DFT results

chalcopyrite copper aluminum disulfide, Al_i, in the growth limit that most favours this defect
functional: r2SCAN with HSE06 band edges
defect formation energy E^f for a mid-gap Fermi level: 4.55 eV

hexagonal lanthanum oxide, interstitial Al diffusion, +3 charge state
functional: HSE
remark: The lowest form distorts the whole of the smaller supercell, so paths through it had only the larger one's lighter search; The lowest form's or the saddle's largest moves, in the smaller cell and then in HSE06, add up to over 0.8 Å, so HSE06's value is less sure
energy barrier for migration within the (0 0 1) plane: 1.37 eV

MoN (P63/mmc), dilute F solute on N's site
functional: r²SCAN
remark: with a chemical potential of -1.09 eV for the replaced atom
dissolution energy from the elemental solute: -0.62 eV

Bi1 Te5 Y5 (C2/m), (010)-oriented surface, Bi1 Te5 Y5-terminated, with Bi1 Te5 Y5 beneath
functional: r2SCAN+rVV10
scalar surface stress ½ Tr f (positive if tensile): 0.9 N/m

Cu2ZrIn (Fm-3m), (100) surface, ending in 2 Cu over ZrIn
functional: r²SCAN
electron work function: 4.46 eV

N6 Sc1 Y5 (C2/m), H_i, in the growth limit that most favours this defect
functional: r2SCAN with HSE06 band edges
defect formation energy E^f for a mid-gap Fermi level: 0.44 eV

O4 Rh1 Sb1 (I41md), (101)-oriented surface, Sb-terminated, with O beneath and, on the other side, O-terminated, with RhO2 beneath
functional: r²SCAN
surface energy averaged over both terminations: 1.89 J m⁻²
isotropic part of the mean tensile surface stress: 0.5 N/m

potassium plumbite (P-1), (001)-oriented surface, K-terminated, with Pb beneath, from the bulk band edges
functional: HSE
valence band maximum below the vacuum level: 3.31 eV

lead tetraborate (Pmn21), V_B, crystallographic site 4b, atomic coordinates (0.25, 0.82, 0.97)
functional: HSE
remark: further charges may be stable
(3+/+) transition level above the valence band: 0.19 eV
(3+/+) transition level below the conduction band: 5.44 eV
(+/-) transition level above the valence band: 0.95 eV
(+/-) transition level below the conduction band: 4.67 eV
(-/3-) transition level above the valence band: 1.71 eV
(-/3-) transition level below the conduction band: 3.92 eV

ordered Mg0.5Zn0.5S (P-4m2), S_Zn
functional: r2SCAN with HSE06 band edges
ZPL for capture of a valence-band hole (initial charge state -1): 2.19 eV
relaxation energy E_rel (hole capture, initial charge -1): 1.09 eV
mean energy of the phonons coupled to hole capture by a centre of charge -1: 20 meV
lower limit on the Huang–Rhys factor for hole capture by a center of charge -1: 55.5
classical barrier for nonradiative hole capture in charge state -1: 0.27 eV
PL band maximum ħω_max for radiative capture of a VBM hole in charge state -1: 1.10 eV

CsOH·3H2O (P21/c), (100) surface, ending in 2 H over 2 O, from the bulk band edges
functional: r2SCAN+rVV10
conduction band minimum below the vacuum level: 0.91 eV

monoclinic HfO2 (P21/c), Ti on Hf's site next to interstitial N
functional: HSE
remark: Ti_Hf–N_i(+5) may not be converged; Ti_Hf–N_i can rearrange into a lower defect; shallow levels aren't counted
most positive stable net charge: 5 e

O6 Ti2 W1 (P-31m), (0001)-oriented surface, terminated by a half layer of W, with 3 O beneath
functional: r²SCAN
scalar surface stress ½ Tr f (positive if tensile): -4.5 N/m

lithium ytterbium oxide (I41/amd), (101)-oriented surface, Li2O2-terminated, with Yb2O beneath, from the bulk band edges
functional: r²SCAN
conduction band minimum below the vacuum level: 4.35 eV

O12 Ru1 Y6 (R-3), (0001)-oriented surface, terminated by 3 O, with 3 O and 3 Y beneath
functional: r²SCAN
electron work function: 5.61 eV

LaTi0.5Sc0.5O3 (Pnma), random-alloy phase
functional: HSE
calculated E_gap: 2.15 eV

lead sulfide (Pnma), (011)-oriented surface, Pb-terminated, with S beneath, from the bulk band edges
functional: HSE
valence band maximum below the vacuum level: 4.98 eV
observed: PbS (Fm-3m): ionisation energy = 5 eV (photoemission threshold)

Hf1 S5 Sr2 Zn1 (Cmc21), (130)-oriented surface, S-terminated, with S and S beneath, from the bulk band edges
functional: r²SCAN
conduction band minimum below the vacuum level: 4.43 eV

corundum-type In2O3 (R-3c), Cr on In's site
functional: r2SCAN with HSE06 band edges
emission linewidth at room temperature for electron capture by the +2 charge state: 0.61 eV

anatase titanium dioxide, interstitial Zn diffusion, +2 charge state
functional: HSE
remark: this method missed its lab check
ΔE_m for three-dimensional migration: 0.67 eV

Sn0.881Ge0.119O2 (P42/mnm), random-alloy phase
functional: HSE
calculated SOC-corrected band gap: 2.84 eV
calculated bowing constant of the band gap: 1.14 eV

Cu1 Fe2 In1 Se4 (I-42m), (110)-oriented surface, CuInSe2-terminated, with Se beneath, from the bulk band edges
functional: r²SCAN
valence band maximum below the vacuum level: 4.73 eV

Cu1 Ga1 Mg2 Se4 (I-42m), V_Ga
functional: HSE
remark: further charges may be stable
(2+/+) double donor level above the valence band: 0.16 eV
(2+/+) double donor level below the conduction band: 2.06 eV
(+/-) transition level above the valence band: 0.76 eV
(+/-) transition level below the conduction band: 1.45 eV
(-/2-) double acceptor level above the valence band: 1.25 eV
(-/2-) double acceptor level below the conduction band: 0.96 eV

S3 Sb1 Tl3 (R3m), Cl_S
functional: r2SCAN+rVV10 with HSE06 band edges
unpaired-spin count for q = +1: 0.00
unpaired-spin count for q = 0: 1
unpaired-spin count for q = -1: 0.00

Mg2HgZnS4 (I-42m), Al on Mg's site
functional: r2SCAN with HSE06 band edges
remark: further charges may be stable
unpaired-spin count for q = +1: 0.00
unpaired-spin count for q = 0: 1

ordered Sn0.5Ge0.5Te (Pnma), (001)-oriented surface, Ge-terminated, with Te beneath, from the bulk band edges
functional: r2SCAN+rVV10
conduction band minimum below the vacuum level: 4.32 eV

molybdenum sulfide selenide (P-3m1), (0001)-oriented surface, Se-terminated, with Mo beneath, from the bulk band edges
functional: r2SCAN+rVV10
conduction band minimum below the vacuum level: 4.01 eV

C19H9F6O3P (R-3c), small hole polaron
functional: r2SCAN+rVV10
remark: no self-trapped carrier was found
self-trapping energy E_ST: 0.00 eV

monoclinic WO3 (P21/c), (10-2) surface, ending in W over O
functional: r²SCAN
filled surface-state position with respect to the VB maximum: 0.23 eV
scalar surface stress ½ Tr f (positive if tensile): 1.3 N/m

Mg2 O8 Pt3 (C2/m), Pt_i
functional: r2SCAN with HSE06 band edges
remark: further charges may be stable
emission linewidth at room temperature for electron capture by the +2 charge state: 0.34 eV

Hf1 La2 N5 V1 (Cmc21), (010)-oriented surface, N-terminated, with N beneath, from the bulk band edges
functional: r²SCAN
valence band maximum below the vacuum level: 5.50 eV

Ni1 P1 Zr4 (P4/mcc), (101)-oriented surface, terminated by 2 Zr, with NiP beneath
functional: r²SCAN
electron work function: 3.44 eV